With PET-OMat-S (machine-learned potential), we obtain for Ni2GeSi (Pmc21) a Voigt–Reuss–Hill shear modulus of 56.06 GPa and a Hill-averaged Young's modulus of 149.3 GPa.
With PBE+D3(BJ), we obtain for orthorhombic AlBPN (Pmc21) an electron effective mass m* of 0.54 m_0.
Calculations on the (010) monoclinic AlGa2InP4 surface (Cm) (d_slab = 9.8 Å) with LDA yield a CBM depth below vacuum of 4.14 eV.
With PBEsol, we obtain for the (010) monoclinic HfAgRbTe3 surface (P21/m) (d_slab = 8.3 Å) a calculated E_g of 1.16 eV.